Within r²SCAN, TiMn3Ga2C2 (P3m1, trigonal) is found to have a 3d-projected local density of states at the Fermi level per eV per titanium atom of 0.82, a 3d-projected local density of states at the Fermi level per eV per manganese atom of 0.48, a 4s-projected local density of states at the Fermi level per eV per gallium atom of 0.009, a 4p-projected local density of states at the Fermi level per eV per gallium atom of 0.12 and a 2p-projected local density of states at the Fermi level per eV per carbon atom of 0.049.
Within r²SCAN, V2Cr4Al3C3 (C2/c, monoclinic) is found to have a number of electrons in occupied 3d states per V atom of 3.9, a barycentre of the filled part of the V 3d band referenced to the Fermi energy of -2.76 eV, a number of electrons in occupied 3d states per Cr atom of 5.1, a barycentre of the filled part of the Cr 3d band referenced to the Fermi energy of -2.65 eV, a number of electrons in occupied 3p states per Al atom of 2.3 and a barycentre of the filled part of the Al 3p band referenced to the Fermi energy of -3.71 eV.
Within r²SCAN, LaAu4Ge (Cmcm, orthorhombic) is found to have an average atomic basin volume of lanthanum from Bader analysis of 20.6 Å³, an average atomic basin volume of gold from Bader analysis of 21.9 Å³ and an average atomic basin volume of germanium from Bader analysis of 15.9 Å³.
Tl2In2SnCl6 (C2/m, monoclinic) was studied in r2SCAN+rVV10 shifted to the HSE06 gap, where its refractive index in the long-wavelength limit equals 2.14, its ε_∞ equals 4.59, its index of refraction at 589 nm equals 2.28, its zero-frequency electronic birefringence Δn(0) equals 0.085, its birefringence at 589 nm equals 0.133 and its photon energy hν at the 1 per micron onset of direct absorption equals 3.08 eV.
Zr3FeIr2Ga2Al (Cm, monoclinic) was studied in r²SCAN, where its saturation magnetization equals 0.15 T and its spin polarization ratio at the Fermi level equals -73 %.
Within r²SCAN, LaNi3Zn2 (P6/mmm, hexagonal) (remark: metallic, and in good metals electrons carry most of the heat) is found to have a Pugh's ratio B/G of 2.44, a compressional wave velocity of 4.80 km s⁻¹, a transverse speed of sound of 2.47 km s⁻¹, an average sound speed v_avg of 2.77 km s⁻¹, a Θ_D of 332 K and a theoretical minimum κ_L of 0.88 W/m·K.
Au2GaTe3 (Cc) was studied in r2SCAN+rVV10, where its D(E_F) with spin-orbit interaction equals 0.39 per eV per atom.
Within r2SCAN+U, MnRhGeO6 (P42nm, tetragonal) is found to have a fully spin-polarised energy range at the top of the valence band of 0.30 eV and an E_CBM(opposite spin) − E_CBM of 1.07 eV.
Within r2SCAN+U shifted to the HSE06 gap, RbCo(SeO4)2 (P-1, triclinic) is found to have a refractive index in the long-wavelength limit of 1.82, an ε_∞ of 3.31, an index of refraction at 589 nm of 1.90, a zero-frequency electronic birefringence Δn(0) of 0.051, a birefringence at 589 nm of 0.082 and an Abbe's number of 10.
Ca3Ni2In2 (Pbcm, orthorhombic) was studied in r²SCAN, where its plasma frequency ω_p equals 1.93 eV, its Fermi velocity v_F (rms) equals 2.36 ×10⁵ m/s, its resistivity–mean free path product (ρλ) equals 34.7 ×10⁻¹⁶ Ω m², its min. plasma freq. equals 1.38 eV, its maximum plasma frequency equals 2.36 eV and its resistivity–mean free path product along the best axis equals 25.3 ×10⁻¹⁶ Ω m².
Within r2SCAN+rVV10, LaCeI4 (P2/m, monoclinic) is found to have a shortest Ce–I distance of 3.22 Å and a shortest La–I distance of 3.23 Å.
Within r2SCAN+U, Na3NiGa2O6 (C2/m) is found to have a Ga quadrupolar coupling constant C_Q (absolute value) of 17.0 MHz and a highest-frequency Ga NQR line of 8.99 MHz.